DFT results

1. LiNa₂SbSeS₃ (space group Cm, monoclinic): r2SCAN average Li-site bond length (18 nearest neighbors) 3.675 Å